MgI2 (P3m1), sheet, 1 layer by optB86b-vdW → ionization energy 6.54 eV
WIr2Al8 (Immm) by MACE-MPA-0 (machine-learned potential) → energy of formation -0.52 eV/atom
Ti2CAs (P63/mmc) by PBEsol → energy of formation -0.99 eV/atom
HfTi3O8 (Cm), neutral O vacancy (V(O)) (site 1 of 8), 36-atom supercell, referenced to the pure elements by PBEsol → defect formation energy 5.03 eV